Relaxed structures from a DFT study of the gas-phase abstraction W((CH3)3CN)2(N(CH3)2)2 + OH → W(CH3C(CH2)(CH3)N)((CH3)3CN)(N(CH3)2)2 + H2O

They can include metastable forms and fragments. Learned potentials proposed many of the starting structures.

The reactants' complex (12 C, 31 H, 4 N, 1 O and 1 W atoms, doublet), relaxed in ωB97X-D3(BJ):
49
pbc="F F F"
W 0.02 -0.712 -0.391
C -1.599 2.802 -1.917
H -1.685 3.901 -1.905
H -2.604 2.373 -1.771
H -1.231 2.494 -2.908
C -0.646 2.309 -0.817
C 0.76 2.878 -1.053
H 1.447 2.523 -0.272
H 1.147 2.54 -2.027
H 0.751 3.98 -1.041
C -1.17 2.738 0.562
H -0.505 2.361 1.352
H -1.231 3.836 0.642
H -2.174 2.317 0.732
N -0.595 0.868 -0.861
C 2.074 1.035 2.436
H 1.794 1.918 1.844
H 1.204 0.74 3.043
H 2.897 1.316 3.114
C 2.493 -0.121 1.517
C 3.649 0.313 0.603
H 4.525 0.62 1.197
H 3.951 -0.518 -0.054
H 3.341 1.157 -0.033
C 2.924 -1.329 2.363
H 3.171 -2.184 1.714
H 3.81 -1.085 2.972
H 2.114 -1.634 3.043
N 1.38 -0.497 0.686
C -1.8 -1.02 -3.171
H -1.991 0.045 -2.98
H -0.869 -1.079 -3.767
H -2.623 -1.478 -3.746
N -1.548 -1.682 -1.925
C -1.849 -3.083 -1.89
H -2.831 -3.306 -2.343
H -1.075 -3.617 -2.473
H -1.81 -3.441 -0.852
C -0.893 -2.081 2.167
H 0.142 -2.442 2.142
H -0.977 -1.33 2.98
H -1.544 -2.934 2.437
N -1.277 -1.531 0.88
C -2.692 -1.213 0.842
H -2.97 -0.786 -0.13
H -2.96 -0.471 1.62
H -3.313 -2.114 1.016
O 0.961 -1.659 -1.863
H 1.908 -1.718 -1.713
